DFT results

formula  case  functional  remark  weakening of adsorption relative to the clean surface (positive if weaker) [eV]
H2O adsorbed on Rh(111) precovered with 1.9 (Cp) per nm²  1.57 nm² cell  optB88-vdW//rev-vdW-DF2  the same calculation in rev-vdW-DF2 missed its lab check on clean surfaces; the clean surface's cell may differ in width; it binds differently on the clean surface  0.06
SiH3CH3 adsorbed on Ru/Si-terminated CsCl-type RuSi(110) precovered with 14.4 Si per nm²  0.97 nm² cell  RPBE//rev-vdW-DF2  the same calculation in rev-vdW-DF2 missed its lab check on clean surfaces; it may split as it lands; it binds differently on the clean surface  1.02
Si₃H₈ on Si-terminated CoSi₂(111) pre-covered with 3.4 EtCp nm⁻²  simulation cell of 1.49 nm² in the surface plane  RPBE//rev-vdW-DF2  the same calculation in rev-vdW-DF2 missed its lab check on clean surfaces; the layer has a lower arrangement that the search missed; the clean surface's cell may differ in width  0.06
NH2NH adsorbed on Ru(0001) precovered with 1.9 (MeCp) per nm²  1.59 nm² cell  RPBE//rev-vdW-DF2  the same calculation in rev-vdW-DF2 missed its lab check on clean surfaces; the clean surface's cell may differ in width  0.52
CH3 adsorbed on Ir(211) precovered with 1.6 hfac per nm²  1.82 nm² cell, hfac: hexafluoroacetylacetonate  r2SCAN+rVV10//rev-vdW-DF2  the same calculation in rev-vdW-DF2 missed its lab check on clean surfaces; the clean surface's cell may differ in width  -0.03
Ti(N(CH3)2)3Cp adsorbed on Si-terminated C54-TiSi2(111) precovered with 3.3 N(CH3)2 per nm²  1.82 nm² cell  rev-vdW-DF2  this method missed its lab check on clean surfaces; it binds differently on the clean surface  0.54
NH₃ adsorbed on the Mo(110) surface with 2.3 preadsorbed acetylacetonate ligands per nm²  1.75 nm² cell, acac: acetylacetonate  rev-vdW-DF2  this method missed its lab check on clean surfaces; the layer has a lower arrangement that the search missed; the clean surface's cell may differ in width  0.06
MoCl₄ on Si-terminated tetragonal MoSi₂(112) with 8.1 preadsorbed Cl atoms per nm²  simulation cell of 1.24 nm² in the surface plane  rev-vdW-DF2  this method missed its lab check on clean surfaces; the surface itself rearranges; it may split as it lands; the layer has a lower arrangement that the search missed; may include a further rebuilding of the surface; it binds differently on the clean surface  2.30
H₂ on the Al-precovered (3.9 atoms nm⁻²), Al/Ir-terminated IrAl(110) surface  simulation cell of 1.02 nm² in the surface plane  optB88-vdW//rev-vdW-DF2  the same calculation in rev-vdW-DF2 missed its lab check on clean surfaces; it may split as it lands  -0.02
AlH3(N(CH3)3) adsorbed on Al-terminated RuAl(100) precovered with 1.9 dmbd per nm²  1.61 nm² cell, dmbd: 2,3-dimethylbutadiene  RPBE//rev-vdW-DF2  the same calculation in rev-vdW-DF2 missed its lab check on clean surfaces; the clean surface's cell may differ in width  0.30
SiH2I adsorbed on Si-terminated NbSi2(10-12) precovered with 7.8 CH3O per nm²  1.53 nm² cell  optB88-vdW//rev-vdW-DF2  the same calculation in rev-vdW-DF2 missed its lab check on clean surfaces; the surface itself rearranges; the layer rearranges into a higher form than its reference, and a lower one may exist; an adsorbed state may be short-lived; a bond is so stretched that an adsorbate may be little more than its pieces; the clean surface was searched harder than the layer  1.75
Al(CH3CH(CH2)CH3)3 adsorbed on Al/Ni-terminated NiAl(110) precovered with 3.0 (EtCp) per nm²  simulation cell of 1.64 nm² in the surface plane  RPBE//rev-vdW-DF2  the same calculation in rev-vdW-DF2 missed its lab check on clean surfaces; an adsorbed state may be short-lived; it binds differently on the clean surface  0.06
Al(CH₃)₂Cl on the Al-precovered (16.4 atoms nm⁻²), Al/Sc-terminated Al₃Sc(111) surface  simulation cell of 1.16 nm² in the surface plane  rev-vdW-DF2  this method missed its lab check on clean surfaces; the surface itself rearranges; an adsorbed state may be short-lived; it binds differently on the clean surface  0.02
Si₂Cl₆* on Ni/Si-terminated NiSi(111) bearing 1.9 pre-adsorbed 1-dimethylamino-2-propoxide (dmap) ligands per nm²  1.54 nm² cell, dmap: 1-dimethylamino-2-propoxide  RPBE//rev-vdW-DF2  the same calculation in rev-vdW-DF2 missed its lab check on clean surfaces; the layer has a lower arrangement that the search missed; the clean surface's cell may differ in width  0.03
CO-precovered (3.0 nm⁻²), Si-terminated Mo₃Si(110) with adsorbed Si₂Cl₆  simulation cell of 1.35 nm² in the surface plane  r2SCAN+rVV10//rev-vdW-DF2  the same calculation in rev-vdW-DF2 missed its lab check on clean surfaces; it binds differently on the clean surface  0.00
Pt(CH3)3Cp adsorbed on Si-terminated PtSi(011) (axes b < a < c) precovered with 17.7 Pt per nm²  simulation cell of 1.58 nm² in the surface plane  rev-vdW-DF2  this method missed its lab check on clean surfaces; it binds differently on the clean surface  -1.06